Simulation summary

| Crystal | Space group | Functional | Remark | Computed VBM–CBM gap [eV] | measured |
|---|---|---|---|---|---|
| orthorhombic cuprous iodide | Cmcm | HSE06 | - | 2.9 | CuI (F-43m): band gap 2.95 eV (298 K) |
| orthorhombic Pb2Ba3O3 | Cmcm | HSE06 | - | 0.0 | - |
| orthorhombic MgCa3Se4 | Cmmm | HSE06 | - | 3.1 | - |
| Li4NH | I41/a | HSE06 | - | 3.0 | - |
| rhombohedral SnCa2SrTe4 | R-3m | HSE06 | - | 1.2 | - |
| monoclinic WCu3KS4 | P2 | HSE06 | - | 0.8 | - |
| triclinic Te16O33 | P1 | DD-r2SCANH with spin-orbit coupling | - | 4.8 | - |
| orthorhombic gallium(III) iodide | Cmc21 | HSE06 | - | 3.2 | - |
| orthorhombic Ge2SiO6 | Pnma | HSE06 | - | 5.4 | - |
| KGe2N3 | Cmc21 | r2SCAN | - | 2.3 | - |
| orthorhombic AgErSe2 | P212121 | r2SCAN | 4f levels left out | 1.6 | - |
| TiP2 | I4/mcm | r2SCAN | - | 0.0 | - |